DFT-HSE06 gives Ba5SrO6 [No. 65] a theoretical least direct gap of 3.41 eV, a density of 5.86 g/cm³ and an energy above competing phases of 16 meV/atom.

DFT-HSE06 predicts that CsYMnSe3 [No. 63] has a theoretical least direct gap of 3.03 eV.